Calculated properties

Q: What does PW6B95-D3(BJ)//ωB97X-D3(BJ) give for the gas-phase abstraction Rh(MeCp)(chd) + Cl → Rh(cyclo[CH2CHCHCHCHCH])(MeCp) + HCl (chd: 1,3-cyclohexadiene) (remark: the same calculation in ωB97M-V missed its lab check on activation energies)?
A: The doublet TS enthalpy relative to isolated reactants (T = 298 K) is -85.3 kJ mol⁻¹.

Task: estimate the HSE06 on r2SCAN geometries result for an O atom (bonded to 2 Ga and 2 Zn at 1.82 to 2.29 Å) in amorphous Ga-Zn oxide (Ga:Zn = 5:1) (defect-free, quenched sample 3) (remark: such values missed their lab check; a learned potential made the glass; the sign means little, as η is near 1).
Answer: C_Q(¹⁷O) -3.49 MHz

Q: What does RPBE//rev-vdW-DF2 give for Al(C2H5)3 adsorbed on aluminum-terminated RuAl(100) with a precoverage of 2.5 ethylcyclopentadienyl per nm² (1.61 nm² cell) (remark: the same calculation in rev-vdW-DF2 missed its lab check on clean surfaces; the clean surface's cell may differ in width; it binds differently on the clean surface)?
A: The ΔE_ads relative to the clean surface (positive = weaker adsorption) is 0.83 eV.

Task: estimate the r2SCAN meta-GGA result for wurtzite ZnO with Cd on 8.33% of the cation sites ((0001) film at -3% biaxial strain, one quasi-random Zn44Cd4O48 cell) (remark: not checked against measurements).
Answer: kt2 (electromechanical coupling) 4.0 %

Q: What does rev-vdW-DF2 give for adsorbed I atom on F-precovered Rh(111), F precoverage 9.9 × 10¹⁴ cm⁻² (1.01 nm² cell) (remark: this method missed its lab check on clean surfaces)?
A: The adsorption energy (negative values indicate binding) is -2.95 eV and the ΔE_ads relative to the clean surface (positive = weaker adsorption) is 0.44 eV.

Q: What does HSE06 hybrid DFT give for an O vacancy near the interface of amorphous La2O3 on amorphous SiO2 (2.2 Å into the amorphous La2O3 from interface 2, at a site bonded to 4 La) (remark: one site in one model; this method missed its lab check)?
A: The 139La isotropic hyperfine interaction at the main spin-bearing atom, charge state +1 is 335.8 MHz.

Q: What does r2SCAN meta-GGA give for GaN:Sb (P63mc, [Sb] = 1.2×10²¹ cm⁻³, 2.78% of N sites) (periodic array of neutral dopants, at the undoped r2SCAN lattice, no spin-orbit coupling) (remark: not checked against measurements; other states lie between the host-like edges)?
A: The calculated energy gap between the highest occupied and lowest unoccupied bands of the doped cell on the k-point mesh is 1.233 eV.

Q: What does r2SCAN+rVV10//rev-vdW-DF2 give for SiH3SiHSiH3 on Ru/Si-terminated RuSi(110) (CsCl type) with 14.4 Si/nm² precoverage (0.97 nm² cell) (remark: the same calculation in rev-vdW-DF2 missed its lab check on clean surfaces; the surface itself rearranges)?
A: The formation energy w.r.t. SiH4(g) + H2(g) is -0.56 eV.

Q: What does binary-encounter-Bethe (BEB) theory on Hartree-Fock orbitals with an ωB97M-V threshold give for gaseous BHEt2 (name: diethylborane) (remark: this method missed its lab check)?
A: The peak value of the total electron ionisation cross-section Q_ion is 13.4 Å².

Task: estimate the r2SCAN ΔSCF on r2SCAN+rVV10 geometries result for an F atom (in F5Mo; bonded to Mo; one of 2 alike) of reacted MoF6 (split into F5MoO (with O from the slab, on La) and F (on La)) on La2O3(0001) (hexagonal phase, clean surface) (coverage 0.83 per nm²) (remark: its lab check passed, but had no case like this; other products may be lower; a little less sure, as it converged slowly).
Answer: F 1s core ionization energy (relative to the vacuum level of the surface with no adsorbate, calibrated using one experimental peak) 690.39 eV

Q: What does r2SCAN+rVV10 give for an unsupported (001) nanosheet comprising 2 cationic layers of orthorhombic Pca21-HfO2 (polar axis c, with 1 × (OH⁻ added on the positive face and H⁺ added on the negative face) per 26 Å² cell) (remark: not checked against measurements; it may have no barrier to the lower form; only metastable)?
A: The E_surf (mean of both faces, relative to the crystal and free H2O at 0 K) is 1.4 J/m², the relative energy ΔE taking the bulk m-phase (P21/c) and isolated H2O at 0 K as zero is 1215.0 meV per cation and the E − E_min (E_min: lowest energy found for this film) is 16 meV per cation.

Q: What does r2SCAN+rVV10 give for the band of the wag of CH2 bonded to C and Zn (mixed with the rock of CH3 bonded to C; one mode per cell) at the reacting site after the step O-H* + ZnEt2 → O-ZnEt* + C2H6 on amorphous InGaZnO4 surface carrying 6.9 × 10¹⁴ OH/cm² (1.2 nm² cell) (remark: not checked against measurements; one small patch, and a learned potential made the glass; noisy force constants; the product may have lower forms)?
A: The infrared band strength per cell for out-of-plane polarisation is 11 km/mol.

Q: What does r2SCAN meta-GGA give for Gd_In in zinc-blende InAs (neutral)?
A: The gadolinium–arsenic distance for the 4 closest arsenic neighbors is 2.78 Å.

Task: estimate the optB88-vdW//rev-vdW-DF2 result for NiCl2 adsorbed on Ni-terminated δ-Ni2Si(100) (axes b < a < c) precovered with 5.7 I per nm² (1.05 nm² cell) (remark: the same calculation in rev-vdW-DF2 missed its lab check on clean surfaces; it may split as it lands).
Answer: adsorption energy (negative values indicate binding) -3.46 eV and ΔE_ads relative to the clean surface (positive = weaker adsorption) 0.33 eV

Task: estimate the r2SCAN meta-GGA result for the Ga_Si-O_C complex in 4H-SiC (in its lowest form at each charge) (remark: not checked against measurements).
Answer: (0/1-) defect level above the top of the valence band 2.55 eV, pressure coefficient of the (0/-1) charge transition level with respect to the valence band edge 10 meV/GPa and d(E_C − E_T)/dp, 0/-1 level -8 meV/GPa

Q: What does r2SCAN+rVV10 give for the reaction GeH4(g) + H* → GeH3* + H2(g) (exchange with a surface group; the molecule's Ge atom gives one of its own H atoms to the leaving group, and takes the surface's) at a surface N atom on H-covered AlN(000-1) (H on three top atoms in four, 1.00 nm² cell)?
A: The outward dipole moment change Δμ per cell after the reaction step, relative to the surface before it, excluding any gas-phase product is -0.10 e Å.

Task: estimate the HSE06 on r2SCAN geometries result for hexagonal SiC (4H, P6₃mc) containing 7.6×10²⁰ Tl atoms/cm³ in place of 1.56% of the Si atoms (periodic array of neutral dopants, site beside 4 C (hexagonal), at the undoped r2SCAN lattice, site symmetry 3m, no spin-orbit coupling) (remark: not checked against measurements; another form is close in energy, and other methods may prefer it).
Answer: total spin moment per impurity 1 μ_B, Tl magnetic moment 0.07 μ_B and magnetization on the sites adjacent to Tl 0.29 μ_B

Q: What does TASK on r2SCAN+rVV10 geometries give for the Al(111)/Al0.67Sc0.33N(0001)/W(110) capacitor, listed top to bottom, with wurtzite Al0.67Sc0.33N, short-circuited (8 cation planes thick, ordered alloy with zigzag chains of the rarer cation, bcc W and fcc Al strained to fit the film, abrupt single-domain model) (remark: not checked against measurements; an electrode reconstructed; such voltages were far off in lab checks, mostly with the wrong sign)?
A: The built-in voltage V_bi (top minus bottom electron barrier, D = 0) is -0.12 V.

Q: What does HSE06 hybrid DFT give for B on Mg's site next to B on Mg's site in MgO (Fm-3m) (charge -1, spin 1/2, about C2v symmetry, nucleus: Mg with 6 O at 2.05 to 2.20 Å, 2.7 Å from the atom with the most spin, mean of 4 alike)?
A: The ²⁵Mg NQCC is 4.55 MHz, the η_EFG is 0.40 and the atomic spin population (Voronoi partitioning) is 0.003 electrons.

Task: estimate the r2SCAN meta-GGA result for the W_Hf-Y_Zr complex in ordered Hf0.5Zr0.5O2 (Pc, no. 7) (an ordered alloy, in its lowest form at each charge) (remark: the supercell may bias an open shell's anisotropy; not checked against measurements).
Answer: rate of change of formation energy with (001) in-plane biaxial tensile strain at charge 0 -38 meV/% and dE_f/dε (uniaxial stress ∥ [100], tensile ε > 0, q = 0) -3 meV/%

Task: estimate the RPBE//rev-vdW-DF2 result for the reaction Ru(dmpd)2* → Ru(CH3C(CH)CHC(CH2)CH3)(dmpd)* + H* on Ru(10-15) precovered with 1.2 dmpd per nm² (1.69 nm² cell, dmpd: 2,4-dimethylpentadienyl) (remark: an adsorbed state may be short-lived; the reactant is unbound in this method, so this means little).
Answer: activation energy from the adsorbed reactant 0.26 eV

Task: estimate the r2SCAN+rVV10 result for the etch step *GaF + HF(g) → *GaF-F + H (on 1 N) (HF splitting its H-F bond) on 3/4-ML F-covered GaN(0001) (ML = one F per top Ga) (at a site where one Ga atom starts bonded to F at 1.77, N at 1.95, N at 1.97, N at 1.97 Å, 1.05 nm² cell) (remark: the polar slab has an unscreened field).
Answer: new gallium–fluorine bond length in the product 1.78 Å

Q: What does transition-state theory with Eckart tunneling on PBE0-D3(BJ)//ωB97X-D3(BJ) give for the gas-phase reaction SnCl4 + H2O2 → Sn(OOH)Cl3 + HCl (remark: the same calculation in ωB97M-V missed its lab check on rates)?
A: The log10 k at 100 °C (high-pressure limit, k in cm³ molecule⁻¹ s⁻¹) is -22.3, the log10 k at 200 °C (high-pressure limit, k in cm³ molecule⁻¹ s⁻¹) is -20.4, the log10 k at 300 °C (high-pressure limit, k in cm³ molecule⁻¹ s⁻¹) is -19.2 and the log10 k at 400 °C (high-pressure limit, k in cm³ molecule⁻¹ s⁻¹) is -18.3.

Task: estimate the DFT-LDA result for Mg and Si co-doped wurtzite AlN (16.7% and 16.7% of cation sites, respectively) ((0001) film at -3% biaxial strain, one quasi-random Al32Mg8Si8N48 cell, uniform polarization reversal through the layered hexagonal structure) (remark: the same calculation in r2SCAN+rVV10 missed its lab check; real films switch at far lower fields).
Answer: homogeneous-switching coercive field from the path's steepest slope, forward 51.3 MV/cm and backward-switching intrinsic E_c, from the steepest gradient of the energy–polarization path 52.5 MV/cm

Q: What does LDA + Kubo-Greenwood on PBEsol geometries give for amorphous-phase Ru54Mo36N10 (melt-quenched, atoms at rest) (remark: the same calculation in r2SCAN missed its lab check on glasses; a learned potential made the glass)?
A: The electrical resistivity in the T → 0 limit is 111 μΩ-cm.

Q: What does HSE06 on r2SCAN+rVV10 geometries give for perovskite BaTiO3 with 1 Sc for Ti and 1 F for O in 8 formula units (lowest arrangement found, stress-free, space group Cm) (remark: not checked against measurements)?
A: The calculated energy gap is 3.7 eV.

Task: estimate the r2SCAN meta-GGA result for VN (Fm-3m, no. 225) (in tension along [100], other stresses relaxed) (remark: in r2SCAN the structure is unstable, or nearly so, even before it's strained; run without spin, though a magnetic state lies lower at the highest stress).
Answer: relative change in volume ΔV/V_0 under 15% tensile strain 9.4 %, relative change in volume ΔV/V_0 under 17.5% tensile strain 11.0 % and relative change in volume ΔV/V_0 under 20% tensile strain 12.8 %

Task: estimate the r2SCAN meta-GGA result for an O atom (bonded to 4 In; 2.77 Å from the defect) at interstitial H (charge +1; as a hydroxyl; nearest metals In at 2.5 Å, In at 2.6 Å, In at 2.6 Å, In at 2.7 Å and In at 3.2 Å) in amorphous In-Ga-Zn oxide (In:Ga:Zn = 10:1:1) (remark: such values missed their lab check; a learned potential made the glass).
Answer: C_Q(¹⁷O) 3.57 MHz and quadrupolar asymmetry 0.25

Q: What does r2SCAN+rVV10 give for the band of the antisymmetric C-H stretch of CH3 bonded to C (2 modes per cell) at the reacting site after the step EtSH → SEt* + H* (EtSH dissociates at a bond to H) on bare W(110) (1.1 nm² cell) (remark: such values missed their lab check in r2SCAN+rVV10; the product may have lower forms)?
A: The intensity-weighted mean harmonic frequency is 3093 cm-1, the anharmonicity-corrected wavenumber (Morse model) is 2965 cm-1 and the harmonic wavenumber with deuterium substituted for hydrogen is 2291 cm-1.

Q: What does harmonic transition-state theory on RPBE//rev-vdW-DF2 give for the reaction Ti(CH3CH(CH3)O)2* → Ti(CH3CH(CH3)O)(CH3C(CH3)O)* + H* on Si/Ti-terminated Ti5Si3(0001) (remark: the program warned about an electronic state)?
A: The log₁₀ of the forward rate constant k_f (s⁻¹) at 200 °C is 7.5, the log₁₀ of the forward rate constant k_f (s⁻¹) at 300 °C is 8.4, the log₁₀ of the forward rate constant k_f (s⁻¹) at 400 °C is 9.1 and the base-10 logarithm of the per-site reverse rate constant in s⁻¹ at 300 °C and unit coverages is 3.0.

Q: What does LAK on r2SCAN geometries give for an O atom (bonded to 2 In and 1 Ga; 3.92 Å from the defect) at interstitial H (charge -1; as a hydroxyl; nearest metals In at 2.5 Å, In at 2.5 Å, In at 2.8 Å, In at 3.0 Å and In at 3.3 Å) in amorphous In-Ga-O with In:Ga = 3:1 (remark: such values missed their lab check; a learned potential made the glass; it may ionize in a larger cell; metals trap two of the electrons, and in HSE06 such forms are almost never as stable as charge +1; includes a lasting rearrangement of the glass)?
A: The C_Q(¹⁷O) is 4.17 MHz.

Q: What does r2SCAN meta-GGA give for an O atom (bonded to 3 Ga; 3.87 Å from the defect) at interstitial H (charge -1; as a hydroxyl; nearest metals Zn at 2.5 Å, Ga at 2.5 Å, Zn at 2.5 Å, Ga at 2.6 Å and Ga at 3.0 Å) in amorphous Ga-Zn oxide (Ga:Zn = 1:1) (remark: not checked against measurements; a learned potential made the glass; metals trap two of the electrons; includes a lasting rearrangement of the glass; without the cell's charged background, about 0.2 eV higher per unit of positive charge; with the core hole its sign may differ)?
A: The ΔE_B(O 1s, initial state) with respect to the pristine-film O average is 0.11 eV and the change in the atom's initial-state O 1s binding energy on introducing the defect is -0.30 eV.